Formula & Symmetry & Method & Remark & Result \\
\hline
ordered SnS0.5Se1.5 & P-3m1 & rVV10 & - & cell volume per atom 26.2 A^3/atom \\
Ta3TiSi2 & Fmm2 & PET-OMat-S (machine-learned potential) & - & G_VRH 104.7 GPa; polycrystalline Young's modulus (Hill) 266.1 GPa; Poisson's ratio (Voigt–Reuss–Hill average) 0.271; polycrystalline longitudinal sound velocity 5.462 km/s; transverse acoustic velocity v_T in polycrystalline form 3.059 km/s; Debye temperature derived from elastic moduli 402.2 K \\
ZnCdMg2O4 & Cm & r2SCAN meta-GGA & - & theoretical minimum vertical band gap 1.902 eV \\
Sr3LaY3O9 & R3 & DFT-LDA & doubtful & harmonic mean of the directional hole effective masses 2.057 m_e \\